Within DFT-r2SCAN, Ag₃Au₃Mg₂ in Immm, orthorhombic is found to have a product of resistivity and electron mean free path along the least favourable axis of 12.4 ×10⁻¹⁶ Ω m².

Cs₂Np₂S₆Zn in C2/m, monoclinic was studied in r2SCAN+rVV10, where its V/N equals 30.2 Å^3/atom.

Within r2SCAN+SOC, Cl₂HfS₂ in C2/m, monoclinic is found to have a bandgap (r2SCAN, SOC included) of 1.87 eV.

La₆MnSb₁₅ in Imm2, orthorhombic was studied in r2SCAN+rVV10, where its La 5d partial density of states at the Fermi level per eV per La atom equals 0.15, its La 4f partial density of states at the Fermi level per eV per La atom equals 0.052, its Mn 3d partial density of states at the Fermi level per eV per Mn atom equals 0.34, its Sb 5s partial density of states at the Fermi level per eV per Sb atom equals 0.037 and its Sb 5p partial density of states at the Fermi level per eV per Sb atom equals 0.27.

Within DFT-r2SCAN, AgBaIn₂ in R3m, rhombohedral is found to have a V/N of 31.2 Å^3/atom.

H₂InO₆Pu in P1̄, triclinic was studied in r2SCAN+U, where its maximum integrated spin magnetization within an atomic sphere equals 1.04 μB.

Within DFT-r2SCAN, AlLaPtSi₂ in I4mm, tetragonal is found to have a La 5d partial density of states at the Fermi level per eV per La atom of 0.30, a La 4f partial density of states at the Fermi level per eV per La atom of 0.12, a Pt 5d partial density of states at the Fermi level per eV per Pt atom of 0.20, an Al 3p partial density of states at the Fermi level per eV per Al atom of 0.28 and a Si 3p partial density of states at the Fermi level per eV per Si atom of 0.25.

Within DFT-HSE06, CaMnO₁₂P₄ in C2/c, monoclinic is found to have a calculated direct gap E_g^dir of 6.02 eV.

Within DFT-r2SCAN, O₇RaSi₂Ti in P1̄, triclinic is found to have a heat of formation of -3.20 eV per atom.

AuCa₂Cu in Amm2, orthorhombic was studied in DFT-r2SCAN, where its total DOS at the Fermi energy calculated with SOC equals 0.55 per eV per atom.

Within DFT-r2SCAN, Au₂Ba₃Ge₄Pd₂ in Immm, orthorhombic is found to have a mean Bader charge on barium atoms of 1.32 e, a mean Bader charge on palladium atoms of -0.56 e, a mean Bader charge on gold atoms of -0.90 e and a mean Bader charge on germanium atoms of -0.26 e.

Cu₆Pd₂Pt in C2/m, monoclinic was studied in DFT-r2SCAN, where its C11 equals 254 GPa, its C12 equals 155 GPa, its C13 equals 126 GPa, its C22 equals 218 GPa, its C23 equals 164 GPa and its C33 equals 245 GPa.

Within DFT-r2SCAN, Sr₃Zn₂ in P4/mbm, tetragonal is found to have a perceptual lightness L* of 86, a colour parameter a* of 1, a CIELAB b* (+ yellow, − blue) of 4 and a CIELAB chroma C* of 4.

Rb3LaSm2S6 in C2/m was studied in r2SCAN+rVV10, where its distance between the nearest samarium and sulfur atoms equals 2.83 Å, its distance between the nearest lanthanum and sulfur atoms equals 2.90 Å and its distance between the nearest rubidium and sulfur atoms equals 3.30 Å.

Within DFT-r2SCAN, L21 Au₂HoIn is found to have an average Bader volume of Ho of 15.1 Å3, an average Bader volume of Au of 24.3 Å3 and an average Bader volume of In of 18.9 Å3.

Ca₂Cu₃Ge₂ in C2/m, monoclinic was studied in DFT-r2SCAN, where its unscreened Drude plasma energy equals 4.29 eV, its smallest principal value of unscreened ħω_p equals 2.85 eV, its lowest plasmon frequency equals 13.91 eV, its localised surface plasmon Q factor (−ε_1/ε_2) for 633 nm light equals 0.30, its solar absorptance of an opaque sample equals 43 % and its fraction of daylight transmitted by a 10-nm-thick film equals 29 %.